DFT results

According to r2SCAN, Gd₃O₆Sc [R3̄] has a maximum sphere-projected spin moment of 6.84 μ_B.